CsCuSiTe2S in C222_1 was studied in r2SCAN+rVV10, where its net spin moment equals 0.00 Bohr magnetons per atom.